Calculated properties

1. K4Np3VTe8 (R-3m): r²SCAN+rVV10 Np-projected spin moment magnitude from a calculation with spin-orbit coupling 3.51 μ_B, V-projected spin moment magnitude from a calculation with spin-orbit coupling 2.65 μ_B
2. FrYbS2 (R-3m, rhombohedral): r²SCAN+rVV10 Yb-projected spin moment magnitude from a calculation with spin-orbit coupling 0.67 μ_B
3. Ca2YOsO6 (P21/c): r2SCAN Os-projected spin moment magnitude from a calculation with spin-orbit coupling 1.34 μ_B
4. AgAu2F12 (P-1, triclinic): r²SCAN+rVV10 Ag-projected spin moment magnitude from a calculation with spin-orbit coupling 0.56 μ_B
5. RuI3Cl (Cmcm, orthorhombic): r²SCAN+rVV10 Ru-projected spin moment magnitude from a calculation with spin-orbit coupling 1.05 μ_B
6. NpSb2 (Cmce): r²SCAN+rVV10 Np-projected spin moment magnitude from a calculation with spin-orbit coupling 3.56 μ_B
7. Ba2NpAmO6 (C2/m): r²SCAN+U Np-projected spin moment magnitude from a calculation with spin-orbit coupling 1.87 μ_B, Am-projected spin moment magnitude from a calculation with spin-orbit coupling 5.00 μ_B, net spin moment μ_S from a spin-orbit calculation 7.71 μB per formula unit
8. CaMnSnO4 (Imma, orthorhombic): r²SCAN+U Mn-projected spin moment magnitude from a calculation with spin-orbit coupling 4.26 μ_B
9. FeIrSe4 (P21/c): r2SCAN Fe-projected spin moment magnitude from a calculation with spin-orbit coupling 2.97 μ_B
10. YSc2IrO8 (Cmmm, orthorhombic): r2SCAN Ir-projected spin moment magnitude from a calculation with spin-orbit coupling 0.67 μ_B
11. MnPd2Au2 (C2/m, monoclinic): r2SCAN Mn-projected spin moment magnitude from a calculation with spin-orbit coupling 4.25 μ_B
12. FePdSbO6 (P-31c, trigonal): r²SCAN+U Fe-projected spin moment magnitude from a calculation with spin-orbit coupling 4.05 μ_B
13. K2AuU2Se6 (C2/m, monoclinic): r²SCAN+rVV10 U-projected spin moment magnitude from a calculation with spin-orbit coupling 1.56 μ_B
14. WNiIr2 (Pmmm): r2SCAN Ni-projected spin moment magnitude from a calculation with spin-orbit coupling 0.17 μ_B, net spin moment μ_S from a spin-orbit calculation 0.20 μB per formula unit
15. FrGdHgS3 (Cmcm, orthorhombic): r²SCAN+rVV10 Gd-projected spin moment magnitude from a calculation with spin-orbit coupling 6.93 μ_B
16. FrAmTe2 (R-3m, rhombohedral): r²SCAN+rVV10 Am-projected spin moment magnitude from a calculation with spin-orbit coupling 6.01 μ_B, Te-projected spin moment magnitude from a calculation with spin-orbit coupling 0.14 μ_B, net spin moment μ_S from a spin-orbit calculation 5.90 μB per formula unit
17. Ta2CoP (Amm2, orthorhombic): r2SCAN Co-projected spin moment magnitude from a calculation with spin-orbit coupling 0.37 μ_B
18. Na2CeNpCl8 (P-1): r²SCAN+U Ce-projected spin moment magnitude from a calculation with spin-orbit coupling 0.98 μ_B, Np-projected spin moment magnitude from a calculation with spin-orbit coupling 3.55 μ_B, net spin moment μ_S from a spin-orbit calculation 4.87 μB per formula unit
19. KCa2PuO6 (R3, rhombohedral): r²SCAN+U Pu-projected spin moment magnitude from a calculation with spin-orbit coupling 1.15 μ_B, net spin moment μ_S from a spin-orbit calculation 0.97 μB per formula unit
20. MnZr2TaO8 (C2/m): r²SCAN+U Mn-projected spin moment magnitude from a calculation with spin-orbit coupling 3.41 μ_B, net spin moment μ_S from a spin-orbit calculation 4.00 μB per formula unit
21. FrAgPuSe3 (Cmcm, orthorhombic): r²SCAN+rVV10 Pu-projected spin moment magnitude from a calculation with spin-orbit coupling 4.07 μ_B
22. EuIr2Si2 (I4/mmm): r2SCAN Eu-projected spin moment magnitude from a calculation with spin-orbit coupling 6.63 μ_B
23. Rb2Cu3AcF12 (R-3m, rhombohedral): r2SCAN Cu-projected spin moment magnitude from a calculation with spin-orbit coupling 0.95 μ_B, net spin moment μ_S from a spin-orbit calculation 3.99 μB per formula unit
24. Ba2YbIrO6 (Fm-3m): r2SCAN Yb-projected spin moment magnitude from a calculation with spin-orbit coupling 0.78 μ_B, Ir-projected spin moment magnitude from a calculation with spin-orbit coupling 0.78 μ_B, net spin moment μ_S from a spin-orbit calculation 2.69 μB per formula unit
25. TlCu2TcCl8 (P-1, triclinic): r²SCAN+U+rVV10 Cu-projected spin moment magnitude from a calculation with spin-orbit coupling 0.29 μ_B, Tc-projected spin moment magnitude from a calculation with spin-orbit coupling 1.96 μ_B
26. Sc2Hf2Ag (I4/mmm): r2SCAN Sc-projected spin moment magnitude from a calculation with spin-orbit coupling 0.20 μ_B, Hf-projected spin moment magnitude from a calculation with spin-orbit coupling 0.15 μ_B, net spin moment μ_S from a spin-orbit calculation 1.19 μB per formula unit
27. ZrRhIrAl (F-43m, cubic): r2SCAN Rh-projected spin moment magnitude from a calculation with spin-orbit coupling 0.34 μ_B, Ir-projected spin moment magnitude from a calculation with spin-orbit coupling 0.17 μ_B, net spin moment μ_S from a spin-orbit calculation 0.53 μB per formula unit
28. Sc3MnPt4 (P4/mmm, tetragonal): r2SCAN Mn-projected spin moment magnitude from a calculation with spin-orbit coupling 4.18 μ_B
29. Fr2PaTe3 (C2/m, monoclinic): r²SCAN+rVV10 Pa-projected spin moment magnitude from a calculation with spin-orbit coupling 0.99 μ_B
30. KYb(BH4)4 (C2/c, monoclinic): r2SCAN Yb-projected spin moment magnitude from a calculation with spin-orbit coupling 0.83 μ_B
31. LiPtI4 (P21/c, monoclinic): r²SCAN+rVV10 Pt-projected spin moment magnitude from a calculation with spin-orbit coupling 0.39 μ_B
32. Sr3NpO6 (R-3, rhombohedral): r²SCAN+U Np-projected spin moment magnitude from a calculation with spin-orbit coupling 0.99 μ_B